Relaxed structures from a DFT study of these cases:
- tetrakis(dimethylamido)hafnium adsorbed on a full inhibitor layer of butylphosphonic acid (bound by BuPO3H2 → PC4H10O3* + ½ H2; 5.4 per nm²) on bare Co(0001)
- the reaction [C4H9O3P]H* + Hf(NMe2)4 → [C4H9O3P]Hf(NMe2)3* + HNMe2 (Hf(NMe2)4 = tetrakis(dimethylamido)hafnium) at a full inhibitor layer of butylphosphonic acid (bound by BuPO3H2 → PC4H10O3* + ½ H2; 5.4 per nm²) on bare Co(0001)
- the reaction Hf(NMe2)4 → Hf(NMe2)3* + NMe2* (Hf(NMe2)4 = tetrakis(dimethylamido)hafnium) at a full inhibitor layer of butylphosphonic acid (bound by BuPO3H2 → PC4H10O3* + ½ H2; 5.4 per nm²) on bare Co(0001)
- the reaction Hf(NMe2)4 → C8H23HfN4* + H* (by C-H scission; Hf(NMe2)4 = tetrakis(dimethylamido)hafnium) at a full inhibitor layer of butylphosphonic acid (bound by BuPO3H2 → PC4H10O3* + ½ H2; 5.4 per nm²) on bare Co(0001)
- tetrakis(dimethylamido)hafnium adsorbed on a full inhibitor layer of butylphosphonic acid (bound by BuPO3H2 → PC4H10O3* + ½ H2; 5.4 per nm²), less one molecule per cell, on bare Co(0001)
- the reaction [C4H9O3P]H* + Hf(NMe2)4 → [C4H9O3P]Hf(NMe2)3* + HNMe2 (Hf(NMe2)4 = tetrakis(dimethylamido)hafnium) at a full inhibitor layer of butylphosphonic acid (bound by BuPO3H2 → PC4H10O3* + ½ H2; 5.4 per nm²), less one molecule per cell, on bare Co(0001)
- the reaction Hf(NMe2)4 → C8H23HfN4* + H* (by C-H scission; Hf(NMe2)4 = tetrakis(dimethylamido)hafnium) at a full inhibitor layer of butylphosphonic acid (bound by BuPO3H2 → PC4H10O3* + ½ H2; 5.4 per nm²), less one molecule per cell, on bare Co(0001)
- the reaction Hf(NMe2)4 → Hf(NMe2)3* + NMe2* (Hf(NMe2)4 = tetrakis(dimethylamido)hafnium) at a full inhibitor layer of butylphosphonic acid (bound by BuPO3H2 → PC4H10O3* + ½ H2; 5.4 per nm²), less one molecule per cell, on bare Co(0001)

They can include metastable forms and reference structures, such as a clean host or a free molecule. Learned potentials proposed many of the starting structures, and made any amorphous part.

A slab (C36Co112H94HfN4O21P7, net moment 201.9 μB), relaxed in r2SCAN+rVV10 with the first 56 atoms held:
275
Lattice="13.0347 0 0 -6.5174 11.2884 0 0 0 32.5" pbc="T T F"
Co 3.724 0.537 6
Co 10.242 0.537 6
Co -0.466 1.344 6
Co 6.052 1.344 6
Co 1.862 2.15 6
Co 8.38 2.15 6
Co 4.19 2.957 6
Co 10.707 2.957 6
Co 0 3.763 6
Co 6.517 3.763 6
Co 2.328 4.569 6
Co 8.845 4.569 6
Co -1.862 5.375 6
Co 4.655 5.375 6
Co 0.465 6.182 6
Co 6.983 6.182 6
Co -3.724 6.988 6
Co 2.793 6.988 6
Co -1.397 7.794 6
Co 5.121 7.794 6
Co 0.931 8.601 6
Co 7.448 8.601 6
Co -3.259 9.407 6
Co 3.259 9.407 6
Co -0.931 10.213 6
Co 5.586 10.213 6
Co -5.121 11.02 6
Co 1.397 11.02 6
Co 5.121 0.269 8.001
Co 11.638 0.269 8.001
Co 0.931 1.075 8.001
Co 7.448 1.075 8.001
Co 3.259 1.881 8.001
Co 9.776 1.881 8.001
Co -0.931 2.688 8.001
Co 5.586 2.688 8.001
Co 1.397 3.494 8.001
Co 7.914 3.494 8.001
Co 3.724 4.3 8.001
Co 10.242 4.3 8.001
Co -0.465 5.107 8.001
Co 6.052 5.107 8.001
Co 1.862 5.913 8.001
Co 8.38 5.913 8.001
Co -2.328 6.719 8.001
Co 4.19 6.719 8.001
Co 0 7.526 8.001
Co 6.517 7.526 8.001
Co -4.19 8.332 8.001
Co 2.328 8.332 8.001
Co -1.862 9.138 8.001
Co 4.655 9.138 8.001
Co 0.466 9.945 8.001
Co 6.983 9.945 8.001
Co -3.724 10.751 8.001
Co 2.793 10.751 8.001
Co 10.253 0.541 10.026
Co -0.463 1.368 10.03
Co 6.067 1.356 10.039
Co 1.874 2.179 10.044
Co -3.715 6.995 10.05
Co 2.807 6.99 10.033
Co -1.384 7.806 10.025
Co 5.127 7.818 10.039
Co 7.471 8.627 10.037
Co -3.236 9.44 10.037
Co 3.736 0.534 10.066
Co 8.382 2.181 10.053
Co 4.2 2.988 10.052
Co 10.732 2.976 10.053
Co 0.02 3.775 10.134
Co 6.542 3.786 10.081
Co 2.342 4.567 10.096
Co 8.851 4.575 10.102
Co -1.831 5.383 10.075
Co 4.676 5.361 10.086
Co 0.465 6.174 10.077
Co 7.003 6.177 10.051
Co 0.942 8.627 10.058
Co 3.284 9.413 10.061
Co -0.899 10.236 10.063
Co 5.61 10.2 10.087
Co -5.103 11.01 10.077
Co 1.403 11.014 10.083
Co 11.665 0.253 11.916
Co 0.936 1.076 11.888
Co 3.273 1.902 11.92
Co 9.783 1.893 11.921
Co 5.59 2.696 11.934
Co 4.228 6.734 11.915
Co 6.574 7.532 11.887
Co -4.164 8.37 11.928
Co -1.862 9.151 11.93
Co 5.161 0.324 11.992
Co 7.51 1.089 11.984
Co 10.26 4.332 11.986
Co 1.882 5.961 11.964
Co -2.299 6.769 11.959
Co 0.009 7.561 11.968
Co 2.321 8.338 11.957
Co 2.832 10.783 11.974
Co -0.97 2.649 12.06
Co 1.395 3.47 12.102
Co 7.881 3.489 12.068
Co 3.712 4.327 12.094
Co -0.467 5.095 12.099
Co 6.09 5.17 12.06
Co 8.456 5.959 12.053
Co 4.618 9.109 12.089
Co 6.98 9.934 12.094
Co 0.436 9.954 12.076
Co -3.722 10.774 12.077
O 8.746 0.558 13.644
O 1.266 7.171 13.573
O 9.61 5.295 13.702
O 5.064 0.962 13.88
O 1.412 2.995 14.046
O 6.867 9.964 14.041
O -1.011 2.252 14.088
O -0.445 5.398 14.105
O 5.926 5.641 14.067
O 0.539 10.054 14.147
O -3.777 11.223 14.051
O 7.959 3.462 14.151
O 3.681 4.467 14.158
O 4.592 8.851 14.175
P 4.079 0.179 14.743
H 10.882 2.928 14.733
P 0.606 6.316 14.694
H 6.342 6.958 14.726
P 1.642 10.928 14.741
H 1.383 0.454 14.815
H 6.636 3.371 14.811
P 9.082 4.304 14.762
H 3.419 9.547 14.818
H -0.868 10.004 14.777
P 0.31 2.372 14.88
P 4.983 4.754 14.893
H 2.393 5.038 14.878
P 5.936 9.123 14.883
O -1.807 10.079 15.143
O 5.721 3.427 15.266
O 10.2 3.398 15.341
O 6.618 7.762 15.273
O 0.766 0.97 15.408
O 2.75 10.059 15.402
O 1.747 5.562 15.452
H -0.948 7.875 15.551
H 6.82 1.316 15.703
H 7.821 5.947 15.927
H 3.194 1.949 15.98
C -0.051 7.399 15.956
C 7.601 0.661 16.096
H 0.701 8.184 16.089
H -0.588 4.118 16.172
C 8.587 5.226 16.213
H 4.002 6.431 16.225
H 5.151 10.879 16.208
C 3.789 1.074 16.263
H 8.459 1.3 16.341
C -0.029 3.219 16.425
C 4.636 5.568 16.451
H 9.473 5.817 16.476
C 5.638 9.932 16.453
H 4.755 1.46 16.598
H 0.931 3.542 16.84
H 5.587 5.964 16.819
H 3.972 8.63 16.941
H 6.612 10.194 16.876
H 11.348 1.933 16.969
H -4.315 11.079 16.976
H 3.078 4.223 17.114
H -0.316 10.64 17.094
H 7.221 3.842 17.156
H -1.185 6.02 17.178
C -0.341 6.708 17.289
C 0.606 11.181 17.329
C 3.103 0.273 17.366
C -0.803 2.376 17.44
C 8.144 4.376 17.404
C 3.984 4.687 17.515
C 4.798 9.133 17.451
H 8.899 3.611 17.616
H 0.52 6.095 17.578
H 1.349 10.425 17.603
H -2.753 10.756 17.706
H -0.182 1.543 17.782
H 4.662 3.868 17.782
H 5.41 8.346 17.905
H 3.634 10.826 18.042
H 6.213 1.626 18.229
H 2.15 2.022 18.154
H -1.55 8.259 18.178
H -1.89 4.029 18.27
H 7.229 6.044 18.409
C -0.634 7.701 18.407
H 0.171 8.444 18.44
C 6.89 0.814 18.521
C 2.723 1.17 18.537
H 2.967 6.32 18.457
C 4.215 10.037 18.532
C -1.249 3.216 18.631
C 7.924 5.229 18.648
H 7.837 1.3 18.786
C 3.627 5.498 18.756
H 8.868 5.717 18.918
H 3.633 1.593 18.98
H 2.507 8.791 19.001
H -0.375 3.698 19.085
H 5.029 10.547 19.062
H 0.972 0.074 19.184
H 4.536 5.968 19.152
H 10.15 1.935 19.252
H 7.409 8.834 19.361
H 2.03 4.218 19.474
C 3.334 9.286 19.519
H -1.166 10.929 19.505
C 1.914 0.446 19.6
H 6.431 3.969 19.59
C 6.327 0.082 19.731
C 11.044 2.399 19.679
C 7.396 4.425 19.828
C 2.957 4.668 19.842
H -1.577 6.307 19.782
C -0.746 7.017 19.762
H 0.168 6.46 19.987
H 3.896 8.51 20.047
H 0.473 10.559 20.042
H -4.065 10.873 20.003
H 11.677 1.594 20.061
H 8.085 3.618 20.091
H 3.604 3.852 20.176
H -3.322 8.399 20.156
H 6.727 7.471 20.264
H 2.903 9.956 20.266
H 1.676 1.103 20.441
C 7.03 8.527 20.351
H 10.733 3.013 20.527
H 6.198 0.754 20.582
H -0.904 7.739 20.566
H 6.13 9.111 20.559
H 7.26 5.05 20.714
H 2.711 5.276 20.714
H -3.94 6.948 20.962
C -3.786 8.031 21.087
N -5.019 8.722 21.386
H 12.794 0.228 21.679
H 3.861 0.944 21.678
H 4.637 10.858 21.735
H -3.057 8.16 21.895
H -2.415 10.55 22.164
C 5.45 11.258 22.359
C 3.801 0.249 22.531
H 2.048 2.249 22.704
H 11.615 0.914 22.801
N 2.473 0.211 23.102
Hf -5.201 9.816 23.103
H 4.553 0.571 23.267
N 5.891 10.31 23.363
C 2.048 1.524 23.535
H 7.427 7.008 23.77
H 3.99 9.479 23.761
H 1.038 1.488 23.95
H 2.713 1.93 24.313
C 4.842 9.94 24.282
H 8.958 6.555 24.536
C 8.088 7.226 24.615
N -4.55 8.621 24.611
H 4.455 10.813 24.827
H 5.219 9.226 25.016
H 7.551 6.956 25.536
H -2.729 8.307 25.642
C -3.64 8.923 25.694
H -3.342 9.972 25.659
H -4.1 8.733 26.676

A slab (C36Co112H94HfN4O21P7, net moment 202.3 μB), relaxed in r2SCAN+rVV10 with the first 56 atoms held:
275
Lattice="13.0347 0 0 -6.5174 11.2884 0 0 0 32.5" pbc="T T F"
Co 3.724 0.537 6
Co 10.242 0.537 6
Co -0.466 1.344 6
Co 6.052 1.344 6
Co 1.862 2.15 6
Co 8.38 2.15 6
Co 4.19 2.957 6
Co 10.707 2.957 6
Co 0 3.763 6
Co 6.517 3.763 6
Co 2.328 4.569 6
Co 8.845 4.569 6
Co -1.862 5.375 6
Co 4.655 5.375 6
Co 0.465 6.182 6
Co 6.983 6.182 6
Co -3.724 6.988 6
Co 2.793 6.988 6
Co -1.397 7.794 6
Co 5.121 7.794 6
Co 0.931 8.601 6
Co 7.448 8.601 6
Co -3.259 9.407 6
Co 3.259 9.407 6
Co -0.931 10.213 6
Co 5.586 10.213 6
Co -5.121 11.02 6
Co 1.397 11.02 6
Co 5.121 0.269 8.001
Co 11.638 0.269 8.001
Co 0.931 1.075 8.001
Co 7.448 1.075 8.001
Co 3.259 1.881 8.001
Co 9.776 1.881 8.001
Co -0.931 2.688 8.001
Co 5.586 2.688 8.001
Co 1.397 3.494 8.001
Co 7.914 3.494 8.001
Co 3.724 4.3 8.001
Co 10.242 4.3 8.001
Co -0.465 5.107 8.001
Co 6.052 5.107 8.001
Co 1.862 5.913 8.001
Co 8.38 5.913 8.001
Co -2.328 6.719 8.001
Co 4.19 6.719 8.001
Co 0 7.526 8.001
Co 6.517 7.526 8.001
Co -4.19 8.332 8.001
Co 2.328 8.332 8.001
Co -1.862 9.138 8.001
Co 4.655 9.138 8.001
Co 0.466 9.945 8.001
Co 6.983 9.945 8.001
Co -3.724 10.751 8.001
Co 2.793 10.751 8.001
Co 10.271 0.539 10.042
Co 3.732 0.559 10.028
Co -0.466 1.366 10.028
Co 6.075 1.36 10.05
Co 10.714 2.988 10.047
Co 6.534 3.778 10.05
Co 6.999 6.206 10.031
Co -3.703 7 10.022
Co 2.815 7.007 10.033
Co -1.379 7.792 10.022
Co -3.245 9.427 10.008
Co -0.899 10.219 10.03
Co 1.875 2.161 10.065
Co 8.354 2.154 10.093
Co 4.186 2.972 10.082
Co 0.029 3.783 10.069
Co 2.345 4.572 10.067
Co 8.853 4.553 10.081
Co -1.857 5.367 10.102
Co 4.646 5.372 10.07
Co 0.468 6.172 10.055
Co 5.134 7.831 10.069
Co 0.955 8.63 10.057
Co 7.458 8.632 10.077
Co 3.294 9.426 10.07
Co -5.128 11.013 10.078
Co 1.402 11.029 10.13
Co 5.641 10.216 10.163
Co 5.131 0.256 11.902
Co 0.915 1.052 11.946
Co 9.785 1.919 11.895
Co 6.091 5.155 11.941
Co 8.431 5.946 11.924
Co 1.903 5.955 11.942
Co 0.02 7.545 11.933
Co -4.17 8.342 11.944
Co -1.873 9.139 11.912
Co -3.705 10.73 11.935
Co 11.63 0.274 12.022
Co 3.232 1.823 12.006
Co -0.937 2.718 11.963
Co 5.573 2.706 11.967
Co 1.412 3.509 12.017
Co -2.304 6.757 11.97
Co 4.251 6.75 11.959
Co 6.565 7.532 11.987
Co 2.357 8.327 11.981
Co 0.405 9.91 12.042
Co 2.829 10.776 12.017
Co 7.87 3.525 12.07
Co 3.734 4.289 12.084
Co 10.227 4.307 12.096
Co -0.495 5.115 12.061
Co 4.668 9.174 12.098
Co 7.506 1.066 12.176
Co 7.05 9.941 12.35
O 1.353 7.19 13.537
O -0.418 1.524 13.634
O 5.816 1.468 13.619
O 5.494 6.38 13.552
O 8.666 0.164 13.84
O 3.336 1.34 14.041
O 1.332 3.244 14.022
O -0.653 5.752 13.997
O 4.061 4.395 14.093
O 10.042 4.509 14.065
O 7.725 3.481 14.234
O 0.273 9.852 14.151
O 4.784 8.971 14.343
H 9.245 1.334 14.441
O 7.059 9.941 14.368
H -3.63 7.558 14.468
P 0.583 6.379 14.613
P 4.715 1.178 14.662
P 0.426 2.233 14.721
H 1.587 4.441 14.704
P 4.916 5.492 14.695
H 3.779 9.11 14.697
H -0.871 10.48 14.692
P 9.137 3.562 14.817
P 1.559 10.373 14.815
H 2.172 1.104 14.944
O 9.749 2.117 14.868
H 6.75 4.328 14.951
O 1.537 5.327 15.228
O 2.54 9.287 15.159
O -1.63 11.011 15.173
H 8.038 6.791 15.308
P 5.92 9.526 15.288
H 3.276 7.026 15.416
C -4.007 7.227 15.445
O 1.316 1.211 15.496
O 6.138 4.936 15.506
H 11.021 0.152 15.613
H -0.717 4.056 15.576
H 11.429 2.572 15.724
H -2.147 8.892 15.736
H -3.306 6.492 15.828
H -0.388 8.215 15.759
H -4.542 9.102 15.827
C -0.637 3.021 15.922
H 4.24 3.095 15.92
C 4.093 6.498 15.903
C 0.239 7.377 16.044
H 7.095 0.843 16.112
C 4.844 2.21 16.124
H 5.877 2.555 16.218
H 4.841 7.235 16.19
H 1.209 7.793 16.321
C 5.148 10.842 16.262
C 1.226 11.281 16.332
N -4.072 8.376 16.374
O 6.392 8.524 16.351
C 9.148 4.118 16.54
H 12.483 0.199 16.576
H 8.719 0.419 16.587
H 8.455 4.958 16.613
H 10.152 4.532 16.682
C -2.715 8.841 16.661
H 2.778 5.133 16.919
H -1.377 6.272 16.963
H -2.741 9.841 17.091
H 0.21 5.606 17.244
C 3.637 5.755 17.15
C -0.338 6.546 17.183
H 3.407 9.959 17.198
H -5.027 10.656 17.164
H 3.332 1.235 17.289
H -0.311 10.13 17.32
C 4.377 1.526 17.406
C -0.388 2.92 17.429
H -2.257 8.151 17.358
H 9.391 2.186 17.459
H 1.729 2.515 17.541
H 4.432 5.091 17.477
C 4.409 10.275 17.488
C 0.711 10.471 17.516
H 4.936 0.601 17.569
H 1.318 9.568 17.635
H 7.792 2.871 17.672
C 8.86 3.119 17.654
H -0.739 1.945 17.772
H 1.315 4.187 17.769
H 4.911 9.363 17.812
H -1.072 3.639 17.893
H 6.605 5.115 17.937
H 2.585 7.477 17.871
C 0.994 3.174 18.008
H 0.728 0.638 18.064
Hf 7.587 8.243 18.244
C -5.156 11.046 18.181
C 3.3 6.744 18.261
H 2.341 0.104 18.533
H 10.222 0.762 18.514
H 3.869 3.312 18.475
C -0.254 7.225 18.54
H 4.2 7.313 18.499
H -0.782 8.179 18.532
C 4.532 2.453 18.607
H 5.551 2.858 18.598
H 6.691 0.898 18.701
C 4.345 11.184 18.704
H 0.787 7.473 18.75
C 0.767 11.275 18.809
H 11.855 0.296 18.914
H 8.309 0.326 18.957
C 9.288 3.691 19.005
H 10.38 3.734 19.04
C 6.338 5.41 18.955
H 8.959 4.733 19.06
H 5.317 5.072 19.144
N 6.457 6.833 19.148
N -5.707 10.06 19.081
H -2.918 9.665 19.233
H 1.809 5.562 19.303
H -1.871 6.137 19.445
C 0.98 2.97 19.519
C 2.736 6.09 19.514
H -0.297 5.364 19.624
C -0.811 6.325 19.624
N -3.939 7.85 19.645
H 6.972 4.86 19.665
H 2.957 9.841 19.692
H 0.836 1.92 19.774
H 3.431 5.36 19.938
C 3.862 10.406 19.92
H 3.246 1.415 20.016
C 4.264 1.8 19.954
H 1.906 3.302 19.987
H 0.158 3.519 19.985
C -3.004 8.899 20.008
H -0.749 10.234 19.957
C 0.306 10.499 20.032
H 4.944 0.968 20.138
H 0.864 9.567 20.147
H 7.697 2.793 20.187
C 8.783 2.918 20.214
H -2.001 8.505 20.198
H 4.622 9.682 20.22
H 9.224 1.92 20.262
H 2.522 6.827 20.294
C -5.726 10.541 20.443
H 4.85 7.121 20.5
C 5.942 7.194 20.46
H 8.392 6.078 20.552
H -0.7 6.755 20.621
H 6.456 11.207 20.638
H 6.207 8.218 20.721
H -4.816 11.11 20.675
H 4.39 2.518 20.769
C 9.022 6.936 20.77
H 3.651 11.05 20.777
H -3.313 9.408 20.934
H 0.441 11.083 20.946
H 9.038 3.436 21.142
H -3.026 6.559 21.064
H 6.347 6.54 21.243
H 7.257 9.718 21.157
H 8.61 7.437 21.663

A slab (C34Co112H87HfN3O21P7, net moment 201.9 μB), relaxed in r2SCAN+rVV10 with the first 56 atoms held:
265
Lattice="13.0347 0 0 -6.5174 11.2884 0 0 0 32.5" pbc="T T F"
Co 3.724 0.537 6
Co 10.242 0.537 6
Co -0.466 1.344 6
Co 6.052 1.344 6
Co 1.862 2.15 6
Co 8.38 2.15 6
Co 4.19 2.957 6
Co 10.707 2.957 6
Co 0 3.763 6
Co 6.517 3.763 6
Co 2.328 4.569 6
Co 8.845 4.569 6
Co -1.862 5.375 6
Co 4.655 5.375 6
Co 0.465 6.182 6
Co 6.983 6.182 6
Co -3.724 6.988 6
Co 2.793 6.988 6
Co -1.397 7.794 6
Co 5.121 7.794 6
Co 0.931 8.601 6
Co 7.448 8.601 6
Co -3.259 9.407 6
Co 3.259 9.407 6
Co -0.931 10.213 6
Co 5.586 10.213 6
Co -5.121 11.02 6
Co 1.397 11.02 6
Co 5.121 0.269 8.001
Co 11.638 0.269 8.001
Co 0.931 1.075 8.001
Co 7.448 1.075 8.001
Co 3.259 1.881 8.001
Co 9.776 1.881 8.001
Co -0.931 2.688 8.001
Co 5.586 2.688 8.001
Co 1.397 3.494 8.001
Co 7.914 3.494 8.001
Co 3.724 4.3 8.001
Co 10.242 4.3 8.001
Co -0.465 5.107 8.001
Co 6.052 5.107 8.001
Co 1.862 5.913 8.001
Co 8.38 5.913 8.001
Co -2.328 6.719 8.001
Co 4.19 6.719 8.001
Co 0 7.526 8.001
Co 6.517 7.526 8.001
Co -4.19 8.332 8.001
Co 2.328 8.332 8.001
Co -1.862 9.138 8.001
Co 4.655 9.138 8.001
Co 0.466 9.945 8.001
Co 6.983 9.945 8.001
Co -3.724 10.751 8.001
Co 2.793 10.751 8.001
Co 10.265 0.533 10.038
Co 3.731 0.562 10.045
Co -0.458 1.359 10.038
Co 6.063 1.362 10.046
Co 10.729 2.984 10.044
Co 6.997 6.196 10.019
Co -3.696 7 10.02
Co 2.809 6.998 10.039
Co -1.371 7.798 10.028
Co -3.241 9.422 10.021
Co -0.895 10.225 10.046
Co 1.882 2.168 10.081
Co 8.364 2.173 10.051
Co 4.187 2.971 10.096
Co 0.034 3.784 10.087
Co 6.535 3.77 10.07
Co 2.343 4.575 10.084
Co 8.857 4.553 10.07
Co -1.849 5.371 10.087
Co 4.649 5.371 10.071
Co 0.472 6.176 10.077
Co 5.128 7.827 10.069
Co 0.944 8.631 10.066
Co 7.462 8.628 10.068
Co 3.29 9.423 10.085
Co 5.626 10.209 10.137
Co -5.123 11.022 10.067
Co 1.416 11.021 10.098
Co 5.134 0.254 11.928
Co 9.759 1.902 11.869
Co 6.092 5.158 11.949
Co 8.439 5.936 11.899
Co 6.555 7.528 11.949
Co -4.154 8.33 11.943
Co -1.848 9.142 11.923
Co -3.698 10.734 11.934
Co 11.631 0.281 11.994
Co 0.928 1.062 11.957
Co 7.458 1.101 11.993
Co 3.246 1.821 12.04
Co -0.932 2.71 11.981
Co 5.571 2.721 12.003
Co 1.414 3.511 12.049
Co 1.893 5.963 11.988
Co -2.289 6.74 11.959
Co 4.24 6.737 11.967
Co 0.033 7.558 11.968
Co 2.351 8.326 11.957
Co 2.803 10.796 12.032
Co 7.888 3.534 12.092
Co 3.723 4.282 12.084
Co 10.24 4.274 12.06
Co -0.496 5.121 12.068
Co 4.654 9.167 12.107
Co 7.037 9.94 12.142
Co 0.457 9.951 12.069
O -0.4 1.519 13.641
O 5.905 1.451 13.642
O 5.464 6.331 13.572
O 1.293 7.135 13.631
O 10.298 4.065 14.004
O -0.762 5.763 14.023
O 2.642 11.164 14.022
O 3.441 1.293 14.096
O 1.313 3.28 14.067
O 4.011 4.344 14.099
H 8.269 7.532 14.087
O 7.829 3.556 14.226
O 4.731 9.037 14.191
O 0.473 9.901 14.197
O 7.05 10.01 14.153
H 9.435 6.205 14.386
H 9.393 1.172 14.56
P 4.829 1.145 14.707
P 0.457 2.208 14.735
P 4.881 5.429 14.699
P 0.448 6.381 14.698
H 1.481 4.476 14.844
C 8.638 6.808 14.847
H 3.497 8.981 14.849
H -0.717 10.478 14.765
H 2.257 1.106 14.932
P 9.221 3.442 14.86
H -2.22 8.091 14.909
P 1.762 10.286 14.921
H 6.755 4.29 14.955
H -3.487 9.307 14.975
P 5.928 9.512 15.033
H 7.789 6.162 15.071
O 9.574 1.961 15.188
O -1.482 10.983 15.239
O 1.346 5.324 15.406
H 3.15 6.823 15.389
O 2.575 9.042 15.359
O 1.384 1.19 15.466
O 6.097 4.852 15.508
C -2.979 8.531 15.569
H -0.402 8.343 15.749
H 11.201 0.136 15.786
H 11.479 2.385 15.85
H -0.738 3.923 15.81
C 4.034 6.434 15.889
C -0.595 2.862 16.027
H 4.439 3.099 15.953
N -3.916 7.517 16.006
O 6.416 8.364 15.965
H 4.7 7.273 16.072
C 0.056 7.422 16.098
H 7.352 0.774 16.209
C 4.979 2.179 16.169
H 6.032 2.445 16.297
C 5.38 10.728 16.261
H -2.482 9.011 16.409
C 1.454 11.195 16.445
H 12.8 0 16.502
C 9.286 4.187 16.508
H 10.181 4.813 16.503
H 1.035 7.691 16.498
H 8.447 4.876 16.609
H 8.951 0.308 16.717
H -4.689 10.321 16.718
H -1.801 6.567 16.807
H 2.861 5.072 17.077
C 3.676 5.78 17.217
C -0.789 6.744 17.18
H 3.357 1.318 17.262
H 3.831 9.637 17.311
C 4.42 1.512 17.419
H -0.359 5.768 17.426
Hf 7.692 7.79 17.405
H -0.125 10.074 17.391
H 9.986 2.398 17.497
C -0.183 2.602 17.474
C 4.792 10.107 17.533
H 4.898 0.539 17.561
H -0.027 1.533 17.614
H 1.94 2.936 17.57
H 4.534 5.225 17.592
C 0.889 10.409 17.619
C 9.322 3.239 17.706
H -3.306 10.673 17.741
H 0.989 4.383 17.785
H 2.563 7.532 17.78
H 1.489 9.507 17.777
C -4.372 10.445 17.76
H 8.333 2.798 17.875
H 6.777 4.446 17.863
H 5.439 9.291 17.87
C 1.028 3.322 18.036
H -1.043 2.852 18.1
H 1.611 0.036 18.153
C 3.287 6.849 18.236
H -1.343 8.544 18.213
H 10.492 0.593 18.448
H 4.171 7.46 18.445
C -0.85 7.594 18.445
H 4.03 3.278 18.578
N -4.625 9.263 18.555
C 4.589 2.343 18.68
N 6.951 6.367 18.686
H 0.171 7.849 18.749
C 4.64 11.054 18.714
H 6.773 0.829 18.763
H 5.641 2.626 18.785
H -2.22 4.334 18.769
C 6.66 4.962 18.814
C 0.884 11.233 18.903
H 12.124 0.22 18.952
C 9.802 3.962 18.956
H 8.41 0.325 19.089
H 5.624 4.822 19.142
H 9.198 4.858 19.117
H 1.748 5.828 19.373
H -2.615 6.734 19.366
C 1.066 3.139 19.548
C 2.717 6.303 19.536
H 7.286 4.47 19.572
C -1.571 6.941 19.612
H 3.204 9.764 19.705
H 3.106 1.267 19.84
H 0.987 2.08 19.814
H 6.6 8.123 19.84
C 4.141 1.598 19.93
H -1.1 5.994 19.89
C 6.519 7.034 19.916
C -4.208 9.444 19.924
C 4.113 10.322 19.942
H 1.98 3.526 19.997
H 0.219 3.649 20.016
H 3.379 5.553 19.98
H -3.154 9.754 19.968
H -0.613 10.076 19.97
H 4.756 0.713 20.097
H 10.473 2.235 20.084
H 5.47 6.803 20.14
C 0.405 10.445 20.115
C 9.798 3.087 20.2
H 2.577 7.097 20.275
H 1.04 9.573 20.295
H 4.848 9.601 20.307
H 8.799 2.69 20.4
H -4.795 10.229 20.427
H -1.556 7.589 20.492
H -4.307 8.521 20.495
H 4.212 2.228 20.82
H 7.119 6.719 20.783
H 3.882 11.008 20.76
H 0.416 11.057 21.019
H 10.119 3.645 21.083
